First-principles data

[r2SCAN+U shifted to the HSE06 gap] ordered CeBr2.5Cl0.5 [#6]: refractive index at long wavelengths = 1.89, electronic permittivity = 3.58, refractive index at 589 nm = 1.93, birefringence at long wavelengths = 0.059, birefringence at 589 nm = 0.063, Abbe number = 39